KNbS2 in #187 by r²SCAN -> elastic constant C13 32.39 GPa, elastic constant C33 166.3 GPa, elastic constant C44 43.21 GPa, Poisson's ratio (Hill average) 0.238, longitudinal speed of sound in a polycrystal 5.934 km/s, transverse speed of sound in a polycrystal 3.481 km/s
CaNiBr6 in #148 by GGA-PBEsol -> elastic constant C13 26.11 GPa, elastic constant C33 49.69 GPa, elastic constant C44 12.53 GPa, Poisson's ratio (Hill average) 0.359, transverse speed of sound in a polycrystal 1.465 km/s, elastic Debye temperature 165.2 K